Simulation summary

HSE06 predicts that Au substituting for Cu in NbPtCu4 (space group F-43m) (1 in 16) has a N(E) within ~0.4 eV of E_F of 0.369 states/eV per atom.
r2SCAN predicts that intermetallic CaMgCu (space group Pbcm) (remark: without LO-TO splitting) has a highest-frequency Γ mode without LO–TO splitting of 291 cm⁻¹.